formula; system; functional; remark; log10 of the uptake rate ratio of W(110) to Si3N4 at 150 °C; log10 of the uptake rate ratio of W(110) to Si3N4 at 250 °C; log10 of the uptake rate ratio of W(110) to Si3N4 at 350 °C
bare W(110) versus amorphous Si3N4 with 4.3 NH2 and 4.3 NH per nm²; "initial uptake of tetrakis(dimethylamido)hafnium after the inhibitor acetic acid (100 Pa; a layer with a one-molecule gap in each cell wherever it stays), precursor at 10 Pa"; transition-state theory on rev-vdW-DF2//r2SCAN+rVV10 (no better than guessing on published processes); "this method missed its lab check on sticking probabilities; first steps on ideal surfaces, not a film's selectivity; one patch of a glass that a learned potential made; the slab has a lower form; this approach missed its lab check on selectivity; uptake on Si3N4 may be too low; uptake on W(110) is rough"; -18.8; -15.6; -13.4